Calculated properties

Calculations on a neutral Au vacancy (next to 3 Au, 2 Mg and 7 Pd) in Mg2Pd5Au5 [C2/m] (36-atom cell, from the pure elements) with HSE06 hybrid DFT (remark: doubtful: it includes the strain energy of another functional's geometry) yield a ΔEf of 1.4 eV. Calculations on Ni3Si (100) [I4/mmm] (slab thickness = 7.0 Å) with r2SCAN meta-GGA yield a calculated energy band gap of 0.0 eV. Experimentally, bulk Ni3Si (Pm-3m) has a band gap of 0 eV (metallic, no gap). Calculations on Ag substituting for Pd in PdSe2 [Pbca] (1 in 8) with HSE06 hybrid DFT yield a calculated E_LUMO − E_HOMO of 0.000 eV. With HSE06 hybrid DFT, we obtain for a neutral tellurium-on-sulfur antisite (TeS) in CaScCuS2Te [Cmcm] (36 atoms/cell) a calculated largest spacing between adjacent energy levels near the Fermi level of 0.852 eV and a calculated E_LUMO − E_HOMO of 0.852 eV.